rev-vdW-DF2//r2SCAN+rVV10 predicts that SiMe3(NMe2) adsorbed on Si(111), with one H on each top Si atom (coverage 0.87 × 10¹⁴ cm⁻², molecular state) (remark: not checked against measurements) has an E_ads (negative for stable adsorption) of -0.41 eV.

rev-vdW-DF2 predicts that HF on O-precovered Ru(0001) (9.8 O/nm²) (lateral cell area: 1.02 nm²) (remark: this method missed its lab check on clean surfaces) has an adsorption energy (negative values indicate binding) of -0.46 eV.